Simulation summary

LaYCu4 in Immm, #71 by r2SCAN meta-GGA -> crystallographic density Dx 6.88 g/cm³, energy relative to competing phases 11 meV/atom, cohesive energy 4.15 eV/atom, DOS at the Fermi level 0.53 per eV per atom
CeTaC2 in R-3m, #166 by r2SCAN meta-GGA -> crystallographic density Dx 10.50 g/cm³, energy relative to competing phases 15 meV/atom, cohesive energy 7.32 eV/atom, DOS at the Fermi level 0.52 per eV per atom